Task: estimate the PBEsol on HSE06 bands + SOC result for AlBPSb [P3m1].
Answer: μh (⊥ c, 300 K) 1656 cm²/Vs, c-axis hole mobility at 300 K 458.3 cm²/Vs, μp (∥ strained plane, avg., 300 K) 1656 cm²/Vs and hole mobility perpendicular to the strained plane at 300 K 458.3 cm²/Vs

Q: What does r²SCAN+D3(BJ) give for F6NO2Pd [Cmmm] (at 1.5 GPa)?
A: The frequency of the lowest Γ-point optical mode (negative values denote imaginary frequencies) is -31.56 cm⁻¹.

Q: What does HISS+SOC give for AsLaRu2Si [I4mm]?
A: The calculated band-gap energy is 0.00 eV.

Q: What does vdW-DF2 give for AuPtTi [P4/nmm]?
A: The density of states within about 0.2 eV of the Fermi energy is 0.542 states/eV per atom.

Q: What does SOGGA give for GeS4Sn3 [Pm] (remark: doubtful: it includes the strain energy of another functional's geometry)?
A: The E_form is -0.43 eV per atom.

Q: What does DFT (PBEsol) give for In2Ga2PSbN2 [Pm]?
A: The E_form is 0.02 eV per atom.

Task: estimate the r²SCAN+SOC result for H2HfTe [R3m].
Answer: CBM effective mass 0.26 m_e

Q: What does DFT (PBEsol) give for Pt5TeY [P4/mmm] (remark: without LO-TO splitting)?
A: The highest optical phonon frequency at Γ is 207 cm⁻¹.